Calculated properties

Compound, Space group, Method, Result
AgBaSbSe3, P2_1/m, DFT-r2SCAN, effective mass of electrons 0.29 m_0
Ca3Pt8In, R3m, DFT-HSE06, D(E) averaged from about 0.4 eV below to about 0.4 eV above EF 0.383 states/eV per atom